Computed values

Task: estimate the r²SCAN result for Li$_{2}$Si$_{2}$O$_{5}$ (space group Imm2) (temperature: 300).
Answer: lattice thermal conductivity along c at 300 K by the Boltzmann equation in r2SCAN 10.29 W/(m K)

Q: What does r²SCAN give for LiCuAs2 (space group Pna21) (temperature: 300)?
A: The lattice thermal conductivity along c at 300 K by the Boltzmann equation in r2SCAN is 3.99 W/(m K).

Q: What does r2SCAN+rVV10 give for Sn$_{6}$Ge$_{7}$Te$_{10}$S$_{3}$ (space group R3) (temperature: 300)?
A: The lattice thermal conductivity along c at 300 K by the Boltzmann equation in r2SCAN is 0.75 W/(m K).

Q: What does r²SCAN give for B1 RaS (temperature: 300)?
A: The lattice thermal conductivity along c at 300 K by the Boltzmann equation in r2SCAN is 6.53 W/(m K).

Q: What does r²SCAN give for CuPt$_{3}$BS$_{5}$ (space group P222$_{1}$) (temperature: 300)?
A: The lattice thermal conductivity along c at 300 K by the Boltzmann equation in r2SCAN is 23.25 W/(m K).

Task: estimate the r²SCAN result for CsIO$_{3}$ (space group R3m) (temperature: 300).
Answer: lattice thermal conductivity along c at 300 K by the Boltzmann equation in r2SCAN 1.02 W/(m K)

Q: What does r2SCAN+rVV10 give for MgZnSe2 (space group Pmc21) (temperature: 300)?
A: The lattice thermal conductivity along c at 300 K by the Boltzmann equation in r2SCAN is 11.42 W/(m K).

Task: estimate the r2SCAN+rVV10 result for SrThAsP (space group R3m) (temperature: 300, grain: 50).
Answer: lattice thermal conductivity along c at 300 K by the Boltzmann equation in r2SCAN 5.53 W/(m K) and share of the lattice thermal conductivity in r2SCAN with dispersion forces at 300 K that is left in grains of 50 nm 50 %

Q: What does r2SCAN+rVV10 give for CdCl2 (space group R-3m) (temperature: 300)?
A: The lattice thermal conductivity along c at 300 K by the Boltzmann equation in r2SCAN is 0.94 W/(m K).

Task: estimate the r2SCAN+rVV10 result for ZnBe$_{4}$Te$_{5}$ (space group I$\bar{4}$m2) (temperature: 300).
Answer: lattice thermal conductivity along c at 300 K by the Boltzmann equation in r2SCAN 15.15 W/(m K)

Task: estimate the r²SCAN result for NaBaBr$_{3}$ (space group Pnma) (temperature: 300).
Answer: lattice thermal conductivity along c at 300 K by the Boltzmann equation in r2SCAN 0.36 W/(m K)

Task: estimate the r²SCAN result for Be$_{2}$Si$_{3}$O$_{8}$ (space group C2) (temperature: 300).
Answer: lattice thermal conductivity along c at 300 K by the Boltzmann equation in r2SCAN 11.46 W/(m K)

Task: estimate the r²SCAN result for ZrGeO4 (space group I41/amd) (temperature: 300).
Answer: lattice thermal conductivity along c at 300 K by the Boltzmann equation in r2SCAN 15.59 W/(m K)

Q: What does r²SCAN give for WB$_{6}$O$_{12}$ (space group R$\bar{3}$) (temperature: 300)?
A: The lattice thermal conductivity along c at 300 K by the Boltzmann equation in r2SCAN is 3.09 W/(m K).

Q: What does r²SCAN give for Na$_{2}$ZnSn$_{4}$Ge (space group Cc) (temperature: 300)?
A: The lattice thermal conductivity along c at 300 K by the Boltzmann equation in r2SCAN is 0.93 W/(m K).

Q: What does r²SCAN give for YScTe2SeS (space group P1) (temperature: 300)?
A: The lattice thermal conductivity along c at 300 K by the Boltzmann equation in r2SCAN is 1.15 W/(m K).

Task: estimate the r²SCAN result for MgNi$_{3}$O$_{6}$ (space group Cmmm) (temperature: 300).
Answer: lattice thermal conductivity along c at 300 K by the Boltzmann equation in r2SCAN 40.74 W/(m K) and rise in the lattice thermal conductivity in r2SCAN at 300 K with one isotope of each element 4.2 %

Task: estimate the r²SCAN result for RbGe$_{3}$As$_{3}$ (space group Pnma) (temperature: 300).
Answer: lattice thermal conductivity along c at 300 K by the Boltzmann equation in r2SCAN 0.44 W/(m K)

Q: What does r²SCAN give for K$_{2}$PbUO$_{6}$ (space group Fm$\bar{3}$m) (temperature: 300)?
A: The lattice thermal conductivity along c at 300 K by the Boltzmann equation in r2SCAN is 4.12 W/(m K).

Q: What does r²SCAN give for GeSiO$_{4}$ (space group Cmmm) (temperature: 300)?
A: The lattice thermal conductivity along c at 300 K by the Boltzmann equation in r2SCAN is 68.51 W/(m K).

Task: estimate the r²SCAN result for Y2Si7O2 (space group R-3m) (temperature: 300).
Answer: lattice thermal conductivity along c at 300 K by the Boltzmann equation in r2SCAN 4.87 W/(m K)

Task: estimate the r2SCAN+rVV10 result for Te$_{2}$Se (space group C2) (temperature: 300).
Answer: lattice thermal conductivity along c at 300 K by the Boltzmann equation in r2SCAN 2.85 W/(m K)

Task: estimate the r2SCAN+rVV10 result for BiCuSe$_{2}$ (space group Pnma) (temperature: 300).
Answer: lattice thermal conductivity along c at 300 K by the Boltzmann equation in r2SCAN 0.80 W/(m K)

Q: What does r²SCAN give for Zn4SnP4 (space group P-4m2) (temperature: 300)?
A: The lattice thermal conductivity along c at 300 K by the Boltzmann equation in r2SCAN is 3.73 W/(m K).

Q: What does r²SCAN give for orthorhombic ZnGeN$_{2}$ (space group Pna2$_{1}$) (temperature: 300)?
A: The lattice thermal conductivity along c at 300 K by the Boltzmann equation in r2SCAN is 66.59 W/(m K).

Q: What does r²SCAN give for ZnBeSe$_{2}$ (space group P$\bar{4}$m2) (temperature: 300, grain: 20)?
A: The lattice thermal conductivity along c at 300 K by the Boltzmann equation in r2SCAN is 18.19 W/(m K).

Task: estimate the r²SCAN result for ZnSi$_{7}$P$_{2}$ (space group I$\bar{4}$m2) (temperature: 300, grain: 20).
Answer: lattice thermal conductivity along c at 300 K by the Boltzmann equation in r2SCAN 21.61 W/(m K)

Q: What does r²SCAN give for AlSi4C4N (space group R3m) (temperature: 300)?
A: The lattice thermal conductivity along c at 300 K by the Boltzmann equation in r2SCAN is 189.93 W/(m K).

Q: What does r²SCAN give for Ga$_{4}$Ge$_{3}$O$_{12}$ (space group C2/m) (temperature: 300)?
A: The lattice thermal conductivity along c at 300 K by the Boltzmann equation in r2SCAN is 11.18 W/(m K).

Task: estimate the r2SCAN+rVV10 result for Sr$_{2}$Pr$_{2}$As$_{3}$Br (space group R$\bar{3}$m) (temperature: 300).
Answer: lattice thermal conductivity along c at 300 K by the Boltzmann equation in r2SCAN 1.61 W/(m K)

Q: What does r²SCAN give for Li2BeSiS4 (space group I-4) (temperature: 300)?
A: The lattice thermal conductivity along c at 300 K by the Boltzmann equation in r2SCAN is 17.37 W/(m K).

Q: What does r²SCAN give for LiBO$_{2}$ (space group Pna2$_{1}$) (temperature: 300)?
A: The lattice thermal conductivity along c at 300 K by the Boltzmann equation in r2SCAN is 38.24 W/(m K).